DFT results

formula  system  functional  remark  shortest distance from the molecule's N to the surface's Cu [Å]  shortest distance from the molecule's Hf to an inhibitor's O [Å]  height of the precursor's Hf above the undisturbed layer's top heavy atom [Å]  net Bader charge of the adsorbed molecule [e]
pristine Cu(111)  tetrakis(dimethylamido)hafnium adsorbed on a full inhibitor layer of ethanol (bound by EtOH → C2H5O* + ½ H2; 4.7 per nm²), less one molecule per cell,, 1.48 nm² supercell  r2SCAN+rVV10  the inhibitors move aside, over an unknown barrier  2.10  2.15  0.7  0.09